Mg₄Si₄SeO₁₁ (P1, no. 1), middle impurity pair
functional: r²SCAN
energy of the pair relative to the two isolated defects: -4.095 eV

(001)-oriented K₂OsBr₆ surface (C2/m, no. 12), 5.9-Å-thick slab
functional: HSE
mean NN distance: 2.680 Å
distance between the top and bottom atomic planes of the slab: 3.148 Å
minimum interatomic distance: 2.466 Å

SrCaMg2Ag4 (Pmm2)
functional: PET-OMat-S (machine-learned potential)
Debye characteristic temperature from elastic data: 178.2 K

SnPbGeBr₆ (P312, no. 149)
functional: GLLB-SC
electron band mass: 0.45 m_e

delta-Pd2Al3 (P-3m1), Pb substituting for Al (11-fold site), 1 in 27
functional: rev-vdW-DF2
remark: doubtful: it includes the strain energy of another functional's geometry
ΔE_sub: 2.01 eV

(101̄1)-oriented Ni₂AuSn₂Sb₂ surface (R3̄m, no. 166), 7.3-Å-thick slab
functional: SevenNet-0 (machine-learned potential)
surface energy: 0.37 J m⁻²

MgPt2 (I41/amd), Al substituting for Mg, 1 in 8
functional: r²SCAN+rVV10
average DOS within approximately ±0.4 eV of the Fermi level: 0.393 states/eV per atom

TiNb₂V₂B₆ (Cmmm, no. 65), substitutional Ta on the Nb site (Ta(Nb)), 1 of 8 replaced
functional: r²SCAN
lattice parameter a: 3.058 Å
lattice parameter b: 22.09 Å
length of lattice vector c: 3.183 Å
average bond length at the dopant site (7 nearest neighbors): 2.369 Å
volume change per atom: -0.091 %

(101̄1)-oriented Sc₄Ir₂Pt surface (R3̄m, no. 166), 7.7-Å-thick slab
functional: r²SCAN-L
calculated electronic band gap: 0.00 eV

(010)-oriented TaNbN surface (P2₁/m, no. 11), 9.3-Å-thick slab
functional: DFT-LDA
calculated electronic band gap: 0.00 eV

Cr6GaAs (Pm-3), Hg substituting for Ga, 1 in 4
functional: PET-OMat-S (machine-learned potential)
ΔE_sub: 2.91 eV

BeHgS₂ (I4̄2d, no. 122), substitutional Zn on the Be site (ZnBe), 1 of 8 replaced
functional: HSE
remark: doubtful: it includes the strain energy of another functional's geometry
ΔE_sub: 0.49 eV

CdHg₆SeTeS₅ (Cm, no. 8)
functional: DFT-LDA
remark: doubtful: it includes the strain energy of another functional's geometry
enthalpy of mixing ΔH_mix from the Imm2 end members CdHg₆SeTe₆ and CdHg₆SeS₆: 6.674 meV atom⁻¹

Ca₂SnO₄ (Pbam, no. 55), substitutional Mn on the Ca site (MnCa), 1 of 8 replaced
functional: HSE
lattice parameter a: 5.688 Å
lattice parameter b: 9.736 Å
length of lattice vector c: 3.240 Å
average bond length at the dopant site (7 nearest neighbors): 2.381 Å
volume change per atom: -1.512 %

Zr2Sn (Pnma), neutral Zr vacancy (site 1 of 2), 24-atom cell
functional: r²SCAN
average DOS within approximately ±0.4 eV of the Fermi level: 0.824 states/eV per atom

BaCa3Mg4P4H4 (I4mm)
functional: GGA-PBEsol
enthalpy of formation: -0.78 eV atom⁻¹